Crystal; Space group; Theory; Remark; Result
Hf2Al2O7; C2/m, no. 12; PBEsol; without LO-TO splitting; maximum zone-center phonon frequency (no LO-TO splitting) 890 cm⁻¹
Al2PBi; I-42d, no. 122; PBEsol; -; "second-order elastic constant C33 89.44 GPa; second-order elastic constant C44 43.51 GPa; Poisson's ratio (Hill) 0.276; polycrystalline longitudinal elastic wave velocity vl 4.688 km s⁻¹; shear sound speed (polycrystalline) 2.606 km s⁻¹; Debye temperature from elastic constants 294.0 K"
In4Cu2SbAsTe4; C222, no. 21; PBEsol; without LO-TO splitting; maximum zone-center phonon frequency (no LO-TO splitting) 205 cm⁻¹
Y3RhZn2; P4/mmm; r2SCAN; -; bulk modulus 77 GPa